Simulation summary

HSE06 predicts that Au substituting for Rh in Ca2Rh3As (space group R-3m) (1 in 12) has a mean density of states in a window of roughly ±0.4 eV centred on E$_{F}$ of 0.354 states/eV per atom. HSE06 gives a lead dopant on an aluminum site (site 4 of 4) in ScHf$_{2}$Al$_{9}$ (space group P4/mmm) (1 out of 36) a mean density of states in a window of roughly ±0.4 eV centred on E$_{F}$ of 0.333 states/eV per atom. LDA gives neutral interstitial copper in InAl$_{5}$P$_{6}$ (space group C222) (24-atom supercell) a calculated widest DOS gap near the Fermi level E$_{F}$ of 1.233 eV and a calculated E$_{LUMO}$ − E$_{HOMO}$ of 0.000 eV. MEAM (force field) predicts that a TiNi$_{4}$Al$_{5}$(110) slab (space group P4/mmm) (4.0 Å slab) has a specific surface energy of 1.6 J/m². HSE06+D3(BJ) predicts that HfZrVTe$_{2}$Se$_{4}$ (space group P1) has a mean density of states in a window of roughly ±0.4 eV centred on E$_{F}$ of 0.264 states/eV per atom, a degree of spin polarisation around E$_{F}$ of 35.29 % and a largest local magnetic moment (spin contribution) of 1.813 μ_B. PBEsol gives a neutral cobalt-on-tantalum antisite defect in Ba$_{3}$CoTa$_{2}$O$_{9}$ (space group P$\bar{3}$m1) (30-atom supercell) an avg. 1NN radial relaxation around the defect (+ outward, − inward) of -0.016 Å and a maximum host-atom displacement of 0.228 Å. r2SCAN predicts that an antimony dopant on a tin site (site 1 of 4) in ordered Sn$_{0.25}$Si$_{0.25}$Ge$_{0.5}$ (space group P3m1) (1 out of 12) has a substitution energy E$_{sub}$ of 0.7 eV. SevenNet-0 (machine-learned potential) predicts that a neutral Cu vacancy in Cu2SiSe4 (space group I-42m) (35-atom cell, from the pure elements) has an E$_{form}$ of 1.2 eV. MVS predicts that a ZrTa$_{2}$(10$\bar{1}$0) slab (space group P6$_{3}$/mmc) (14.4 Å slab) has a work function Φ of 3.9 eV. optB88-vdW gives a TiNb$_{3}$C$_{2}$N$_{2}$(100) slab (space group I4/mmm) (8.8 Å slab) a mean density of states in a window of roughly ±0.2 eV centred on E$_{F}$ of 0.520 states/eV per atom. HSE06 gives a neutral gold-site vacancy in Au$_{2}$In$_{6}$Sn (space group P$\bar{3}$m1) (36-atom supercell) a mean density of states in a window of roughly ±0.4 eV centred on E$_{F}$ of 0.318 states/eV per atom. HSE06 gives a Cs$_{2}$Cu$_{2}$SSe(010) slab (space group Amm2) (8.0 Å slab) a specific surface energy of 0.3 J/m². LDA predicts that a Ti$_{2}$SnN(11$\bar{2}$0) slab (space group R3m) (7.7 Å slab) has a calculated energy band gap of 0.0 eV. MS-B86bl predicts that Pd substituting for Ir in PuIr3B2 (space group P6/mmm) (1 in 18) (remark: doubtful: it includes the strain energy of another functional's geometry) has a substitution energy E$_{sub}$ of 0.5 eV. PBEsol gives a WTi$_{3}$C$_{4}$(100) slab (space group I4/mmm) (4.3 Å slab) (remark: doubtful) a mean density of states in a window of roughly ±0.2 eV centred on E$_{F}$ of 0.403 states/eV per atom. r2SCAN+SOC predicts that a boron dopant on a copper site in Sr$_{2}$CuO$_{3}$ (space group Immm) (1 out of 5) (remark: doubtful: the average over energy may be far from the value at the Fermi level itself, and can even change the other way) has a mean density of states in a window of roughly ±0.4 eV centred on E$_{F}$ of 0.108 states/eV per atom. PET-MAD-S 1.6 (machine-learned potential) predicts that NbPdGa (space group I4mm) has an incompressibility of 170 GPa. r2SCAN predicts that a lithium dopant on a gold site in Nb$_{3}$Au$_{2}$ (space group I4/mmm) (1 out of 10) has a substitution energy E$_{sub}$ of 0.5 eV. r2SCAN gives a neutral Co-on-Si antisite (site 4 of 4) in Co3NiSi8 (space group C2/m) (36-atom cell) a mean density of states in a window of roughly ±0.4 eV centred on E$_{F}$ of 0.297 states/eV per atom and a degree of spin polarisation around E$_{F}$ of -1.57 %. PBEsol predicts that Rb$_{2}$AuCl (space group R$\bar{3}$m) has an incompressibility of 14 GPa. MACE-MPA-0 (machine-learned potential) predicts that Cd$_{6}$SO$_{5}$ (space group R3) has an average volume per atom of 18 Å^3/atom. r2SCAN+SOC gives Ag$_{9}$PdCu$_{6}$ (space group C2/m) (two widely spaced dopants) (remark: doubtful) a mean density of states in a window of roughly ±0.4 eV centred on E$_{F}$ of 0.256 states/eV per atom. PBEsol predicts that Sc$_{6}$PTe$_{3}$Se$_{2}$ (space group C2/m) has a mean density of states in a window of roughly ±0.4 eV centred on E$_{F}$ of 0.470 states/eV per atom. r2SCAN gives a neutral Ti-on-Na antisite in Na2Ti6O13 (space group C2/m) (42-atom cell, from the pure elements) an E$_{form}$ of 1.5 eV.